formula, symmetry, system, method, result
TaNbN2I2, Pmm2, -, r2SCAN+rVV10, net magnetic moment μ 0.00 μ_B/atom
ZrTc2, "Fd-3m, no. 227", "wavelength: 633, thickness: 10", "PBEsol, for the best-conducting or the mean polarisation", lowest plasmon resonance energy (max-conductivity or avg. polarization) 10.61 eV